Task: estimate the LDA+U+SOC result for ZnGd<sub>3</sub>O (zinc gadolinium oxide) [R-3m] (in the unit cell of MgGd<sub>3</sub>O).
Answer: density of states within about 0.4 eV of the Fermi level 0.675 states/eV per atom, largest spin moment on one atom 6.946 μB and largest orbital moment on one atom, in size 0.002 μB

Task: estimate the AM05 result for the Ag-Al compound Ag<sub>5</sub>Al<sub>2</sub> [C2/c].
Answer: density of states within about 0.4 eV of the Fermi level 0.269 states/eV per atom

Q: What does r2SCAN+D3(BJ) give for Cd1 Ge1 O6 Te1 [P-31m] (-0.5% biaxial strain parallel to (0001))?
A: The density of states within about 0.4 eV of the Fermi level is 0.561 states/eV per atom, the energy relative to the unstrained cell is 0.812 meV/atom and the mean in-plane stress, positive in tension is -1.832 GPa.

Q: What does optB86b-vdW give for SiTe2 [Pa-3] (-1.6% uniaxial strain along [111])?
A: The density of states within about 0.4 eV of the Fermi level is 0.589 states/eV per atom.

Q: What does PBEsol give for YMn2Co2 [I4/mmm] (+0.5% biaxial strain in the (110) plane) (remark: doubtful)?
A: The density of states within about 0.4 eV of the Fermi level is 0.948 states/eV per atom, the largest spin moment on one atom is 2.560 μB, the energy relative to the unstrained cell is 0.460 meV/atom and the mean in-plane stress, positive in tension is 1.160 GPa.

Q: What does HSE06 give for the Np-Sn compound NpSn<sub>3</sub> [P4/mmm]?
A: The density of states within about 0.4 eV of the Fermi level is 0.431 states/eV per atom and the largest spin moment on one atom is 3.866 μB.
As measured, NpSn3 (AuCu3 type, Pm-3m) has an ordered moment of 0.29 μB (for Np, from Mössbauer effect, not neutrons).

Task: estimate the HSE06 result for Y5ScZn6 [Immm].
Answer: density of states within about 0.4 eV of the Fermi level 0.638 states/eV per atom

Task: estimate the vdW-DF-C09 result for the Nb-Ru-Ni-Al compound Nb<sub>4</sub>Ru<sub>2</sub>NiAl<sub>9</sub> [P4mm].
Answer: density of states within about 0.4 eV of the Fermi level 0.686 states/eV per atom